Simulation summary

We ran DFT (PBEsol) on the (100) surface plane of LuCoH3 (Cmcm) (5.3 Å thick) and found that its net magnetization is 0.10 μB per atom.
When a nanosheet of NiCl2 (P63mc) (1L) is calculated with MS2, the net magnetization is 0.67 μB per atom.
When TaRhCoZn (F-43m) is calculated with DFT (PBEsol), the net magnetization is 0.16 μB per atom.
We ran r2SCAN meta-GGA on Zr3MoV2Si3 (Amm2) and found that its net magnetization is 0.44 μB per atom.
When FeCo6Ni5 (Immm) is calculated with DFT (PBEsol), the net magnetization is 1.30 μB per atom.
When the (100) surface plane of VSiSb (P4/nmm) (8.8 Å thick) is calculated with DFT-LDA, the net magnetization is 0.13 μB per atom.
We ran HSE03 on the (001) surface plane of Mn2Pd6Ag (C2/m) (7.8 Å thick) (remark: not the ground state) and found that its net magnetization is 1.11 μB per atom.
We ran DFT (PBEsol) on Pd5Ni (P4/mmm) and found that its net magnetization is 0.39 μB per atom.
When the (101) surface plane of Rh5Ni4 (I4/mmm) (6.6 Å thick) is calculated with r2SCAN meta-GGA, the net magnetization is 0.91 μB per atom.
When MoCo3Ni4 (I4/mmm) is calculated with r2SCAN meta-GGA, the net magnetization is 0.88 μB per atom.
We ran vdW-DF-C09 on the (110) surface of MnAlSi (I4mm) (4.2 Å film) and found that its net magnetization is 0.66 μB per atom.
When Nb2Mn3Si (P63/mmc) is calculated with r2SCAN meta-GGA, the net magnetization is 0.64 μB per atom.
When the (100) surface of Li2EuGeS4 (I-42m) (13.0 Å film) is calculated with HISS, the net magnetization is 0.88 μB per atom.
When the (111) surface plane of CmO2 (Fm-3m) (9.3 Å thick) is calculated with r2SCAN meta-GGA, the net magnetization is 2.00 μB per atom.
We ran r2SCAN meta-GGA on the (101) surface of Fe5Co3Pt2 (P4/mmm) (10.8 Å film) and found that its net magnetization is 2.18 μB per atom.
When MnCo4Ge6 (I-42m) is calculated with HSE06 hybrid DFT, the net magnetization is 0.50 μB per atom.